formula & symmetry & system & theory & remark & result \\
\hline
RuCoNi & C2/m & (100) face, film thickness 10.5 Å & HISS & - & calculated energy band gap 0.00 eV \\
AgNiO$_2$ & - & slab model of the (001) surface, slab thickness of about 7 Å, indexed in the ordered cell, Ag atoms nearest the surface replaced with Na & DFT (PBEsol) & - & electron work function 4.01 eV \\
InGa3Al2N6 & P31m & C substituting for N (next to 1 Al and 3 Ga), 1 in 18 & hybrid DFT (HSE06) & - & calculated largest energy gap near the Fermi level 2.499 eV; calculated energy gap between occupied and unoccupied states 0.000 eV; net magnetic moment of the simulation cell (spin only) 1 μB; maximum local spin moment 0.262 μB \\
BaCa$_2$MgSe$_4$ & Cmcm & iodine substituting for selenium (I$_{\mathrm{Se}}$) (next to 4 Ca), on 1 of 16 sublattice sites & MS-PBEl & doubtful: it includes the strain energy of another functional's geometry & substitution energy E$_{sub}$ 1.56 eV \\
Hf$_3$CoNi$_2$Al$_3$ & P$\bar{6}$2m & - & DFT (PBEsol) & - & density of states within about 0.4 eV of the Fermi energy 0.644 states/eV per atom; highest Gamma-point phonon wavenumber of the calculated cell 340.6 cm⁻¹ \\
LaIrIn$_4$ & Pmma & neutral vacant iridium site (Va$_{\mathrm{Ir}}$), 24-atom simulation cell, with respect to the elemental phases & TM & doubtful: it includes the strain energy of another functional's geometry & defect formation energy 1.39 eV \\
In$_5$Al$_2$As$_6$Sb & Cm & neutral indium-on-aluminum antisite (In$_{\mathrm{Al}}$) (next to 4 As), cell size N$_{atoms}$ = 28 & PBE0 & - & calculated largest energy gap near the Fermi level 1.170 eV; calculated energy gap between occupied and unoccupied states 1.170 eV \\
Ca$_4$PdN$_2$ & Cmcm & strontium substituting for calcium (Sr$_{\mathrm{Ca}}$) (4-fold site), on 1 of 16 sublattice sites & TM & doubtful: it includes the strain energy of another functional's geometry & substitution energy E$_{sub}$ 0.20 eV \\